Crystal; Space group; Theory; Result
AgSbO3; No. 12; r2SCAN; "crystal density 6.52 g cm⁻³; cohesive energy 3.93 eV per atom"
BiVO4; No. 40; PBE; formation enthalpy -1.90 eV per atom